Compound; Space group; Case; Functional; Remark; Calculated VBM–CBM gap [eV]; experiment
S1 Se3 Sn1 Ta1; No. 6; -; HSE06+D3(BJ); -; 0.00; -
Ag3 Al1; -; (11-20) film, about 9 Å thick; LDA; -; 0.00; -
Al2 Ge1 Mg1 N4; No. 121; -; r2SCAN+SOC; -; 3.94; -
Au6Ag2Ge; Cmmm; (110) surface, 13.8 Å film; HSE06; -; 0.00; -
Ag2 Si1 Te3; No. 44; (010) slab, 6.5 Å film; HSE06; -; 0.31; -
Ge4 Ni1 Pd2; No. 166; (11-20) slab, 9.6 Å film; HISS; -; 0.00; -
Sc5SbTe4; I4/m; (100) surface, 9.2 Å film; HSE06; -; 0.00; -
Sr4SnP; P4/mmm; (101) surface, 13.1 Å film; HSE12; -; 0.00; -
Cs2 Mn1 O4 Rb1; No. 44; (100) slab, 15.7 Å film; HISS; -; 3.72; -
TaN; I41md; (110) surface, 9.2 Å film; HISS+SOC; -; 0.83; bulk TaN (ε, hexagonal, P-62m): band gap 0 eV (a metal, no gap)
Sc2FeAl4Ge2; I4/mmm; -; r2SCAN; -; 0.00; -
Ag1 Al2 Si1 Sr1; No. 44; (100) slab, 8.4 Å film; LDA; -; 0.00; -
Fe1 Se2 Ti3 Zr3; No. 157; -; r2SCAN; -; 0.00; -
ilmenite-type ZnSiO3; No. 148; -; HISS; -; 7.14; -
Cr3 V2 W1; No. 65; (100) slab, 8.3 Å film; r2SCAN; -; 0.00; -
Ag2 C1 Sc2; No. 166; (11-20) slab, 9.7 Å film; HSE06; -; 0.00; -
Al1 As2 Ga1 In1 Sb1; No. 1; -; HSEsol; -; 1.19; -
Ag1 Br6 K1 Re1; No. 149; -; HSE06; doubtful; 2.37; -
Cd2 P4 Sr3; No. 12; (010) slab, 6.4 Å film; LDA; doubtful: the gap is so narrow that the bands may be crossed or inverted; 0.03; -
Ag1 Al3; No. 129; -; r2SCAN; -; 0.00; -
Au1 In6 Pd5; No. 10; (001) slab, 14.0 Å film; HSE06; -; 0.00; -
Al2 Co2 Cu1 Ir1 Mn2; No. 115; -; r2SCAN; -; 0.00; -
Cd2 S2 Se1 Sn1; No. 156; (11-20) slab, 9.9 Å film; HISS; -; 1.16; -
Bi1 Mg5; No. 189; (10-10) slab, 9.6 Å film; HSE06; -; 0.00; -